Simulation summary

Cs2NaMnH6 in P-3m1
functional: HISS
theoretical gap between filled and empty levels: 3.549 eV
largest spin moment on one atom: 1.769 μB